Calculated properties

Calculations on the GaSe/GaSe bilayer at 0° twist with its top layer translated halfway from AbbA BccB to AbbA CaaC registry (4 GPa pressure applied perpendicular to the layers, first letter is the lowest site, anion sites in capitals) with LDA (remark: not checked against measurements) yield an energy (enthalpy) relative to AbbA BccB stacking of 52.00 meV per unit cell and an interlayer spacing between the facing atomic planes of 2.796 Å.